Formula & Space group & System & Functional & Remark & Result \\
\hline
an extra Al atom in amorphous Ta50N32O18 & - & relaxed from the largest voids, mean over sites & PBEsol on r²SCAN geometries & not checked against measurements; a learned potential made the glass; the glass settled further at some sites & solution energy (against bulk Al) -0.23 eV \\
amorphous 2:2:1 indium-gallium-zinc oxide & - & O atom (neighbours Zn at 1.91 Å (which has 4 O), In at 2.14 Å (6 O), In at 2.18 Å (5 O), In at 2.25 Å (6 O)), quenched, defect-free, sample ID 1, 1 eV broadening applied, energy calibrant: measured ZnO peak & r²SCAN with half a core hole & not checked against measurements; a learned potential made the glass & peak cross-section of the O K-edge absorption (1st of 3 peaks) 0.82 Mb; peak cross-section of the O K-edge absorption (2nd of 3 peaks) 1.15 Mb; peak cross-section of the O K-edge absorption (3rd of 3 peaks) 0.47 Mb \\
amorphous SiO2 with 4.1 OH per nm² & - & etch step (*O)Si(OH)3 + H2O(g) → *OH + Si(OH)4(g) (H2O breaking the last Si-O back bond; once the site has reacted with 1 H2O), at a site where one Si atom starts bonded to O at 1.61, O at 1.62, O at 1.63, O at 1.64 Å, 1.45 nm² cell & rev-vdW-DF2//r²SCAN+rVV10 & r2SCAN+rVV10 missed its lab check on barriers; a higher saddle may lie on the way; one patch of a glass that a learned potential made; one site of one small amorphous model; the surface is metastable, as it has a lower form & activation barrier (from the adsorbed state) 1.59 eV; transition-state energy (relative to the separated reactants) 0.85 eV; reverse barrier (from the adsorbed products) 1.30 eV; overall barrier (largest rise from any state to a later one, desorption included) 1.59 eV \\
Zn-doped polar orthorhombic Hf$_{0.5}$Zr$_{0.5}$O$_{2}$ (Pca2₁) with Zn on 6.25% of cation sites and charge-compensating vacancies on 3.12% of O sites & - & no applied stress, one SQS realization with cell contents Hf$_{15}$Zr$_{15}$Zn$_{2}$O$_{62}$ & DFT (PBEsol) & not checked against measurements & mean optical permittivity 5.24 \\
RhH(PF$_{3}$)$_{2}$* → Rh(PF$_{3}$)$_{2}$* + H* on Rh(111) & - & - & optB88-vdW//rev-vdW-DF2 & this method puts whole depositions too far uphill; a bond is so stretched that an adsorbate may be little more than its pieces; a ligand is bound by another atom than usual & reaction energy (each species adsorbed separately) 0.06 eV \\
amorphous In-Ga-Zn oxide (In:Ga:Zn = 4:2:3) & - & Ga atom (bonded to 5 O at 1.89 to 2.03 Å), defect-free, quenched sample 4 & r2SCAN meta-GGA & such values missed their lab check; a learned potential made the glass & quadrupole coupling C_Q of ⁷¹Ga 13.2 MHz; field-gradient asymmetry η 0.49 \\
a-HfF$_{4}$ & - & reaction Hf* + 4 F* + 2 CO(g) → Hf vacancy + HfF4(CO)2(g) at a top Hf atom (originally bonded to 6 F), 1.39 nm² surface cell & ωB97M-V//r²SCAN+rVV10 & not checked against measurements; one site of one small amorphous model & overall reaction energy per atom removed 2.49 eV \\
beta-gallia & - & Y incorporated on the Ga sublattice (YGa), charge state 0, at the Ga site coordinated by 6 O at 1.94–2.07 Å & r2SCAN meta-GGA & - & Bader charge of Ga (mean over 2 atoms 3.3 Å from the defect's centre, the higher in value of 2 sorts there) 2.00 e; Bader charge of Ga (mean over 2 atoms 3.4 Å from the defect's centre) 1.90 e; Bader charge of Ga (one atom 4.5 Å from the defect's centre) 1.99 e \\
zincblende gallium monoarsenide & F-43m & Pt incorporated on the Ga sublattice (PtGa), defect charge -1, carrier-phonon scattering not included & r²SCAN + T-matrix and Boltzmann transport & this method missed its lab check on dopants that give free carriers; the defect's scattering is probably a little low; rough, as its electronic state depends on the k-points; sensitive to a small gap between the defect's levels & lattice thermal conductivity at 300 K (1e17 defects/cm³) 42.4 W/(m K); lattice thermal conductivity at 300 K (1e18 defects/cm³) 41.1 W/(m K); lattice thermal conductivity at 300 K (1e19 defects/cm³) 33.7 W/(m K); lattice thermal conductivity at 300 K (1e20 defects/cm³) 18.4 W/(m K); lattice thermal conductivity at 300 K (1e21 defects/cm³) 6.75 W/(m K) \\
reaction C$_{2}$H$_{5}$* + O* → C$_{2}$H$_{4}$* + OH* on the Mo(111) surface & - & - & optB88-vdW//rev-vdW-DF2 & not checked against measurements & reaction energy (each species adsorbed separately) 0.27 eV \\
hydroxylated anatase TiO2(001), with 4.7 terminal OH per nm², after replacing 3.1 OH per nm² by F & - & removal of one surface atom as TiF4(g), 1.28 nm² cell & r²SCAN+rVV10 & not checked against measurements; a rebuilt layer, which a real surface needn't reach; an upper bound & removal energy (at the easiest site found, with any ligands taken from the surface) 6.26 eV \\
free-standing (112) slab of tetragonal (P42/nmc) ZrO$_{2}$ with 8 cation layers & - & atomic oxygen chemisorbed as peroxide, 1 per side in each 37 Å² surface cell, axes of the 3.6 × 3.6 × 5.2 Å cell & one-shot HSE06 on r²SCAN+rVV10 orbitals and geometries & not checked against measurements & surface energy (mean of both faces, relative to the crystal and free O2 at 0 K) 1.4 J/m2; energy relative to the bulk monoclinic (P21/c) phase and free O2 at 0 K 511.9 meV per cation; energy of the crystal that it was cut from relative to the bulk monoclinic (P21/c) phase 96.6 meV per cation; energy change from the bare film (per O added as a peroxide, taking up O2, negative if favorable) -0.383 eV; change in ionisation energy from the bare film (from the bulk band edge, mean of both faces) 1.20 eV \\
the gas-phase dissociative electron attachment e⁻ + MnO3 → MnO2⁻ + O & - & - & B2GP-PLYP-D3(BJ)//ωB97X-D3(BJ) & not checked against measurements; the double hybrid and the other functionals disagree & thermochemical threshold energy at 0 K 3.96 eV \\
one H2 molecule on free-standing graphene with a 21.8° tilt boundary of pentagons and heptagons & - & at the saddle point for passage through the sheet & r²SCAN+rVV10 & - & harmonic wavenumber of the guest with the sheet held still (highest mode) 4427 cm-1; harmonic wavenumber of the guest with the sheet held still (2nd highest mode) 2155 cm-1; harmonic wavenumber of the guest with the sheet held still (3rd highest mode) 1867 cm-1; harmonic wavenumber of the guest with the sheet held still (4th highest mode) 1571 cm-1; harmonic wavenumber of the guest with the sheet held still (5th highest mode) 1542 cm-1; imaginary wavenumber along the path with the sheet held still 1213 cm-1 \\
dissociation of adsorbed SiH$_{2}$CH$_{3}$ into adsorbed CH$_{3}$ and SiH$_{2}$ on the Si-terminated (112) surface of tetragonal WSi$_{2}$ & - & - & harmonic transition-state theory on r²SCAN+rVV10//rev-vdW-DF2 & the same calculation in rev-vdW-DF2 missed its lab check on barriers & log10 of the forward rate constant in s⁻¹ (200 °C) 2.4; log10 of the forward rate constant in s⁻¹ (300 °C) 4.0; log10 of the forward rate constant in s⁻¹ (400 °C) 5.2; log10 of the backward rate constant in s⁻¹ (300 °C, per site at unit coverages) -0.5 \\
AlN(10-10) fully covered by NH$_{2}$ on the top Al sites and H on the top N sites, one per site & - & reaction N-H* + AlBr3 → N-AlBr2* + HBr (first ligand exchange), 0.93 nm² surface cell & r²SCAN+rVV10 & this method missed its lab check on barriers & activation barrier (from the adsorbed state) 0.53 eV; transition-state energy (relative to the separated reactants) -1.89 eV; reverse barrier (from the adsorbed products) 0.62 eV; overall barrier (largest rise from any state to a later one, desorption included) 1.44 eV \\
yttrium aluminum garnet (Y$_{3}$Al$_{5}$O$_{12}$) & - & S incorporated on the O sublattice (SO) & G₀W₀@r²SCAN + r²SCAN relaxation energies & the host's gap may be too narrow; not converged with the cell's size; not checked against measurements & transition level above valence band (+2/0) 2.31 eV \\
F in place of one Ni atom in the top plane of the ferromagnetic Ni(111) surface & - & F relaxes off the site & rev-vdW-DF2 & - & height of F above the clean surface's top atoms 1.38 Å; displacement of F from the lattice site 2.10 Å; distance from F to the nearest Ni 1.92 Å; Bader charge of F -0.64 e; change in the slab's magnetic moment -0.2 μB; largest displacement of a host atom 0.07 Å \\
amorphous 3:1:2 indium-gallium-zinc oxide & - & O vacancy (charge +1; the missing O was bonded to 1 In, 1 Ga and 2 Zn; nearest metals Zn at 2.1 Å, Zn at 2.1 Å, In at 2.5 Å, Ga at 2.9 Å and Ga at 3.2 Å) & HSE06 hybrid DFT & not checked against measurements; a learned potential made the glass; it may ionize in a larger cell & energy relative to the mean of the two neighbouring charge states (positive if this form is never stable) 0.18 eV \\
gaseous ZrI4 & - & name: zirconium tetraiodide & ωB97M-V without VV10//ωB97X-D3(BJ) & not checked against measurements & mean static electronic polarizability 27.4 Å³ \\
Si0.5Ge0.5(100), with OH on each dimer's Si and H on its Ge, on alternate sides of the row & - & reaction O-H* + HfCl4 → O-HfCl3* + HCl (first ligand exchange), 1.22 nm² surface cell & transition-state theory on rev-vdW-DF2//r²SCAN+rVV10 & r2SCAN+rVV10 missed its lab check on barriers; one random arrangement of the alloy & log10 of the rate of crossing the barrier in s⁻¹ (from the gas at 1 Torr, per free site, 300 °C) 4.2; log10 of the rate of crossing the barrier in s⁻¹ (from the gas at 1 Torr, per free site, 400 °C) 3.7; log10 of the rate constant of crossing the barrier in s⁻¹ (from the adsorbed state, 100 °C) 5.5; log10 of the rate constant of crossing the barrier in s⁻¹ (from the adsorbed state, 200 °C) 7.0; log10 of the rate constant of crossing the barrier in s⁻¹ (from the adsorbed state, 300 °C) 8.0; log10 of the rate constant of crossing the barrier in s⁻¹ (from the adsorbed state, 400 °C) 8.7 \\
gaseous GaBr2(NHMe2) & - & name: dibromo(dimethylamine)gallium & ωB97M-V//ωB97X-D3(BJ) & not checked against measurements & adiabatic ionization energy 6.28 eV \\
Ce-doped tetragonal ZrO$_{2}$ (P42/nmc) with 12.5% of the cation sites substituted & - & 0% biaxial strain relative to the polar phase's (001) plane, lowest-energy orientation for this phase, one Zr$_{28}$Ce$_{4}$O$_{64}$ SQS cell & DFT (PBEsol) & not checked against measurements & mean optical permittivity 5.87 \\
OH/H-terminated Si(100)-(2×1) (one of each per dimer, all OH on the same side of the dimer row) & - & F atom (bonded to Hf; one of 4 alike) of intact adsorbed HfF4, adsorbed at a surface density of 0.85 × 10¹⁴ per cm² & r²SCAN on r²SCAN+rVV10 geometries & - & Bader charge of F (ground state) -0.69 e; Bader charge of F (with the core hole, counting its charge) 0.06 e; adsorbate's gain of Bader electrons with the core hole (which overstates the charge transfer) 0.12; range of the initial-state F 1s shifts over the like atoms (highest less lowest) 0.30 eV \\
gas-phase ion-pair formation e⁻ + PH2(SiMe3) → PH(SiMe3)⁺ (rearranged) + H⁻ + e⁻ & - & - & r²SCAN-D4//ωB97X-D3(BJ) & not checked against measurements & thermochemical threshold energy at 0 K 9.87 eV \\
amorphous In-Ga-Zn oxide (In:Ga:Zn = 2:1:1) & - & O atom (neighbours Zn at 1.95 Å (which has 4 O), Zn at 2.01 Å (4 O), In at 2.04 Å (4 O), Zn at 2.34 Å (5 O); 3.06 Å from the defect) at an O vacancy (charge 0; the missing O was bonded to 3 In and 1 Zn; nearest metals Zn at 1.7 Å, In at 2.1 Å, In at 2.1 Å, In at 2.6 Å and In at 3.5 Å) & r²SCAN with half a core hole & such values missed their lab check; a learned potential made the glass & shift of the onset of the O K-edge absorption (relative to the same atom without the defect) -0.13 eV; shift of the centroid of the O K-edge absorption (relative to the same atom without the defect) 0.02 eV \\
CH2CHCCH adsorbed on Cu(111) & - & - & detailed balance with unit sticking on optB88-vdW//rev-vdW-DF2 & the same calculation in rev-vdW-DF2 missed its lab check on binding energies & log10 of the desorption rate constant in s⁻¹ (200 °C) 4.0; log10 of the desorption rate constant in s⁻¹ (300 °C) 6.3; log10 of the desorption rate constant in s⁻¹ (400 °C) 8.0 \\
gaseous Mo(NtBu)(NH2)2⁻ & - & doublet, anion of: diamido(tert-butylimido)molybdenum & r²SCAN-D4//ωB97X-D3(BJ) & - & electronic energy of the quartet relative to the doublet 0.33 eV \\
a-InGaZnO$_{4}$ model prepared by cooling at 270 K/ps & - & O atom (bonded to 1 Ga and 2 Zn; to 1 In, 1 Ga and 2 Zn without the defect; 2.08 Å from the defect) at interstitial H (charge -1; as a hydroxyl; nearest metals Zn at 2.5 Å, Ga at 2.8 Å, In at 2.9 Å, Zn at 3.0 Å and Ga at 3.1 Å) & HSE06 on r²SCAN geometries & such values missed their lab check; a learned potential made the glass; metals trap two of the electrons, and in HSE06 such forms are almost never as stable as charge +1; includes a lasting rearrangement of the glass & quadrupole coupling C_Q of ¹⁷O -4.19 MHz \\
gaseous SiMe3(StBu) & - & name: (tert-butanethiolato)trimethylsilane & ωB97M-V without VV10//ωB97X-D3(BJ) & - & dipole moment 1.58 D \\
amorphous Al2O3 with 7.2 F per nm² & - & N atom (bonded to N and O) of intact adsorbed N2O, coverage 0.90 per nm² & r²SCAN on r²SCAN+rVV10 geometries & one small patch, and a learned potential made the glass; the surface is metastable, as it has a lower form & Bader charge of N (ground state) -0.11 e \\
c-boron nitride & - & C interstitial (C$_{i}$) & r²SCAN with HSE06 band edges & a lower state may be missing; such peaks were too low in GaN & emission peak if radiative (electron capture at charge +1) 2.56 eV \\